## GaBr2(C2H4) + Br⁻ channel of DEA to gaseous GaBr3(C2H4)
PBE0-D3(BJ)//ωB97X-D3(BJ) results
remark: not checked against measurements
0 K thermochemical limit for the reaction: 0.13 eV